Simulation summary

r2SCAN on r2SCAN+rVV10 geometries run on bare, unpassivated NiSi(010) (space group No. 62, Pnma setting, b shortest), surface Ni atom (bonded to H and 4 Si, and to Si of the adsorbate; 0.2 Å above the adsorbate-free surface's top heavy atom) beside intact adsorbed SiH2(NEt2)2, adsorbed at a surface density of 0.44 × 10¹⁴ per cm² (remark: the thin slab distorts; the surface is metastable, as it has a lower form) finished: ground-state Bader charge of Ni = -0.52 e, q_Bader(Ni) with the core hole (hole charge included) = -0.13 e